First-principles data

Crystal, System, Method, Remark, "IIR per cell (in-plane, x + y) [km/mol]"
amorphous SiO2 with 4.1 OH/nm², "band of the symmetric Si-O stretch of OH bonded to Si (mixed with the Si-O stretch of OH bonded to Si; one mode per cell), cell area 1.5 nm²", GGA-PBEsol, "not checked against measurements; one small patch, and a learned potential made the glass; rough, from few k-points", 3.7